{"compound": "Tl2SbBi", "space_group": "F-43m", "method": "DFT-LDA", "near-Fermi-level density of states (DOS, window half-width ≈ 0.4 eV) [states/eV per atom]": 0.222}
{"compound": "VSe5", "space_group": "Cmcm", "system": "non-spin-polarized", "method": "r2SCAN+D3(BJ)", "remark": "doubtful", "near-Fermi-level density of states (DOS, window half-width ≈ 0.4 eV) [states/eV per atom]": 0.439}
{"compound": "W2Mo4AlGa", "space_group": "P1", "method": "r2SCAN+SOC", "near-Fermi-level density of states (DOS, window half-width ≈ 0.4 eV) [states/eV per atom]": 0.418}
{"compound": "Ag2CdSnS2Se2", "space_group": "Ama2", "method": "WC", "near-Fermi-level density of states (DOS, window half-width ≈ 0.4 eV) [states/eV per atom]": 0.288}